Simulation summary

compound	system	method	remark	theoretical band gap change due to dopant-induced lattice strain alone [eV]
Ge (Fd-3m) with Be on 1.56% of the Ge sites (6.8×10²⁰ cm⁻³)	periodic array of neutral dopants, at the undoped r2SCAN lattice	r²SCAN	not checked against measurements	0.026
As-site-doped GaAs (F-43m) with 6.9×10²⁰ P atoms per cm³ (3.12% of that sublattice)	periodically repeated neutral dopants, lattice constants fixed at the undoped r2SCAN values	r²SCAN	not checked against measurements	0.030